{"compound": "TaW2ZrSe5S3", "space_group": "Pm, #6", "method": "r2SCAN+rVV10", "remark": "doubtful: it includes the strain energy of another functional's geometry", "energy of mixing from TaW2ZrS8 and TaW2ZrSe8 in the Pmm2 structure [meV/atom]": 7.478}
{"compound": "TaW2ZrSeS7", "space_group": "Pm, #6", "method": "MACE-MPA-0 (machine-learned potential)", "remark": "doubtful: it includes the strain energy of another functional's geometry", "energy of mixing from TaW2ZrS8 and TaW2ZrSe8 in the Pmm2 structure [meV/atom]": 0.131}
{"compound": "TaW2ZrSe6S2", "space_group": "Pm, #6", "method": "r2SCAN+rVV10", "remark": "doubtful: it includes the strain energy of another functional's geometry", "energy of mixing from TaW2ZrS8 and TaW2ZrSe8 in the Pmm2 structure [meV/atom]": 11.92}